First-principles data

| Crystal | System | Method | Remark | Result |
|---|---|---|---|---|
| the reaction Ir(MeCp)(chd)* + H* → Ir(chd)* + MeCpH* on Ir(100) | MeCpH: 1-methylcyclopentadiene, chd: 1,3-cyclohexadiene | harmonic transition-state theory on rev-vdW-DF2 | this method missed its lab check on barriers; the saddle is only one stage's, and another may be higher; the barrier may be far too high, as the path may not begin at the reactant's lowest pose; DFT didn't follow the whole path | log10 of the reverse reaction rate per site in s⁻¹ at unit coverages and 300 °C -1.1 |
| θ-Al2O3 | complex formed by fluorine replacing oxygen and magnesium replacing aluminum, charge +1, spin 1/2, on the O site with 3 Al at a mean 1.83 Å and the Al site with 6 O at a mean 1.93 Å, about C1 symmetry, nucleus: O with 3 Al at 1.76 to 1.89 Å, 2.95 Å from the atom with the most spin | DD-PBE0 on HSE06 geometries | HSE06, which gave the structure, may spread the hole too far | ¹⁷O Fermi contact term -5.68 MHz; uniaxial hyperfine constant b of the oxygen-17 nucleus (A∥ = a + 2b) -4.89 MHz; nuclear quadrupole coupling constant of ¹⁷O 2.61 MHz; integrated spin magnetization in the atom's Voronoi volume 0.025 electrons |